Simulation summary

When the gas-phase dissociative ionization e⁻ + SnMe3(SiH3) → SnMe3⁺ + SiH3 + 2 e⁻ is calculated with CCSD(T)//ωB97X-D3(BJ) (remark: not checked against measurements), the thermochemical threshold E_th(0 K) is 9.25 eV.

When the gas-phase ion-pair formation e⁻ + n-C6H14 → CH3CHCH2CH2CH2CH3⁺ + H⁻ + e⁻ (parent molecule: hexane) is calculated with CCSD(T)//ωB97X-D3(BJ) (remark: not checked against measurements), the thermochemical threshold E_th(0 K) is 10.49 eV.